Relaxed structures from a DFT study of Be on In's site next to Si on In's site in InP (F-43m)

They can include metastable forms, forms that only their symmetry keeps from distorting, and reference structures, such as a clean host or a free molecule. Many lattices were held, and may come from another functional. Learned potentials proposed many of the starting structures, and made any amorphous part.

A supercell with the defect (1 Be, 106 In, 108 P and 1 Si atoms), relaxed in r2SCAN:
216
Lattice="0 0 17.7201 0 17.7203 0 -17.7203 0 0" pbc="T T T"
In -5.894 0 0.001
In -11.841 5.877 0
In -0.006 5.9 0.006
In -14.771 8.861 0.002
In -8.86 8.857 -0.001
In -11.829 11.827 0.004
In -5.88 11.839 0.001
In -8.856 14.765 0.008
In -2.86 14.858 0.024
P -1.251 16.435 1.249
P -16.427 1.298 1.302
P -10.384 1.466 1.434
P -13.339 4.351 1.421
P -16.238 13.35 1.43
P -4.412 1.47 1.472
P -7.385 4.417 1.47
P -1.475 4.416 1.475
P -16.244 7.381 1.476
P -10.351 7.368 1.468
P -4.426 7.379 1.473
P -13.298 10.343 1.477
P -7.373 10.347 1.469
P -1.47 10.348 1.47
P -10.343 13.294 1.478
P -4.383 13.337 1.454
P -13.312 16.249 1.482
P -7.382 16.247 1.476
In -2.844 17.693 2.844
In -14.855 0.031 2.881
In -8.884 0.001 2.929
In -17.701 2.878 2.877
In -11.835 2.944 2.942
In -5.894 2.94 2.944
In -14.773 5.871 2.926
In -8.861 5.898 2.948
In -2.948 5.895 2.948
In -5.902 8.859 2.949
In -2.946 11.834 2.946
In -14.779 11.853 2.921
In -5.886 14.775 2.947
In -0.026 14.858 2.86
In -17.718 8.866 2.951
In -11.823 8.858 2.951
In -8.859 11.818 2.952
In -11.825 14.771 2.95
P -13.332 1.462 4.391
P -7.39 1.468 4.415
P -1.472 1.469 4.412
P -16.258 4.389 4.388
P -10.349 4.419 4.42
P -4.43 4.425 4.43
P -13.303 7.366 4.416
P -7.385 7.381 4.425
P -1.473 7.379 4.426
P -10.342 10.338 4.427
P -4.423 10.345 4.423
P -16.237 10.355 4.414
P -13.295 13.293 4.428
P -7.377 13.3 4.426
P -1.455 13.338 4.382
P -16.251 16.248 4.413
P -10.345 16.247 4.424
P -4.377 16.268 4.377
In -11.84 0.004 5.882
In -0.001 0 5.894
In -14.774 2.948 5.89
In -8.861 2.945 5.9
In -2.944 2.94 5.894
In -17.716 5.882 5.886
In -11.818 5.905 5.904
In -5.906 5.904 5.906
In -14.772 8.862 5.902
In -8.862 8.86 5.901
In -2.95 8.859 5.902
In -11.819 11.816 5.909
In -5.906 11.816 5.906
In -0.001 11.84 5.879
In -14.779 14.778 5.889
In -8.862 14.775 5.904
In -2.948 14.775 5.886
In -5.882 17.716 5.881
P -16.247 1.477 7.379
P -10.349 1.467 7.376
P -4.415 1.468 7.39
P -13.298 4.422 7.379
P -7.383 4.421 7.383
P -1.471 4.418 7.385
P -16.244 7.363 7.384
P -10.34 7.383 7.383
P -4.425 7.381 7.385
P -13.302 10.348 7.394
P -7.385 10.338 7.385
P -1.469 10.347 7.373
P -16.243 13.299 7.38
P -10.344 13.3 7.39
P -4.426 13.3 7.377
P -13.296 16.243 7.376
P -1.476 16.247 7.382
P -7.384 16.256 7.384
In -14.772 -0.001 8.845
In -8.881 -0.001 8.881
In -2.929 0.002 8.884
In -17.715 2.944 8.87
In -5.9 2.945 8.861
In -11.815 2.953 8.856
In -14.773 5.881 8.879
In -8.858 5.903 8.858
In -2.948 5.898 8.861
In -11.821 8.863 8.861
In -5.902 8.86 8.861
In 0.001 8.857 8.86
In -14.772 11.842 8.88
In -8.863 11.82 8.862
In -2.952 11.818 8.858
In -11.826 14.776 8.867
In -5.904 14.775 8.862
In -0.008 14.766 8.855
P -13.299 1.47 10.336
P -7.376 1.467 10.349
P -10.338 4.425 10.338
P -4.42 4.418 10.349
P -13.297 7.379 10.339
P -7.383 7.383 10.34
P -16.247 10.346 10.345
P -10.344 10.344 10.343
P -4.427 10.338 10.341
P -7.389 13.3 10.344
P -1.478 13.295 10.342
P -16.243 16.248 10.334
P -4.424 16.247 10.345
P -1.434 1.466 10.384
P -16.234 4.383 10.384
P -1.467 7.368 10.351
P -13.307 13.337 10.384
P -10.387 16.257 10.387
In -5.882 0.003 11.84
In -2.942 2.944 11.835
In -8.857 2.952 11.815
In -11.812 5.907 11.812
In -5.904 5.905 11.818
In 0 5.876 11.841
In -14.772 8.858 11.818
In -8.862 8.862 11.82
In -2.951 8.857 11.822
In -11.821 11.824 11.82
In -5.909 11.815 11.819
In -0.004 11.827 11.829
In -8.868 14.776 11.825
In -2.95 14.771 11.825
In -11.877 0.019 11.876
In -14.751 2.901 11.869
In -14.805 14.81 11.87
In -17.682 17.692 11.87
P -10.336 1.469 13.299
P -4.389 1.46 13.333
P -13.296 4.434 13.295
P -7.379 4.421 13.299
P -1.42 4.35 13.339
P -16.248 7.381 13.294
P -10.339 7.379 13.297
P -4.416 7.366 13.304
P -13.293 10.339 13.294
P -7.394 10.348 13.302
P -1.477 10.343 13.298
P -16.257 13.313 13.328
P -10.384 13.336 13.306
P -4.428 13.292 13.294
P -7.376 16.243 13.296
P -1.482 16.249 13.312
P -16.101 1.325 13.462
P -13.481 16.399 13.481
In -11.869 2.901 14.749
In -5.89 2.948 14.773
In -14.776 5.908 14.776
In -8.88 5.88 14.773
In -2.926 5.87 14.773
In -11.818 8.858 14.772
In -5.902 8.861 14.773
In -0.002 8.861 14.771
In -14.771 11.814 14.771
In -8.881 11.841 14.772
In -2.921 11.852 14.778
In -11.87 14.809 14.803
In -5.89 14.777 14.778
In -17.65 14.881 14.811
Si -14.829 17.711 14.831
In -8.846 17.718 14.772
In -2.88 0.03 14.856
In -17.713 2.84 14.882
P -13.46 1.326 16.102
P -7.379 1.476 16.246
P -16.245 4.426 16.245
P -10.384 4.383 16.233
P -13.294 7.381 16.248
P -7.384 7.362 16.244
P -1.476 7.38 16.243
P -16.246 10.338 16.246
P -10.345 10.346 16.247
P -4.414 10.355 16.237
P -7.38 13.298 16.243
P -1.43 13.35 16.237
P -10.335 16.247 16.244
P -4.415 16.247 16.25
P -16.243 16.56 16.242
P -4.388 4.388 16.258
P -13.328 13.313 16.258
P -1.299 1.295 16.428
Be -17.679 0.053 17.683
In -14.882 2.841 17.712
In -8.87 2.944 17.714
In -2.875 2.876 17.7
In -5.885 5.881 17.715
In -2.951 8.865 17.717
In -17.716 11.835 17.715
In -14.811 14.881 17.65
In -11.869 17.692 17.683
